Calculated properties

Calculations on a cyclopentadienylrhodium (RhCp) adlayer on Rh(100) (supercell area of 1.16 nm²) with RPBE//rev-vdW-DF2 (remark: not checked against measurements; at best metastable in rev-vdW-DF2) yield an average formation energy per adsorbate with respect to solid Rh, CH₄ gas and H₂ gas, 5.2 adsorbates/nm² of 7.21 eV.